Computed values

GW (G0W0 from r2SCAN) gives LiZrPtGa (F-43m) (start: r²SCAN) a computed energy band gap of 1.69 eV.

r²SCAN gives inverse spinel Co2SnO4 (No. 74) a computed energy band gap of 0.54 eV.

r²SCAN predicts that Ti6Ni7Al8Si8 (Fm-3m) has a computed energy band gap of 0.00 eV.

HSE06 gives Cd3V2O8 (No. 12) a computed energy band gap of 3.94 eV.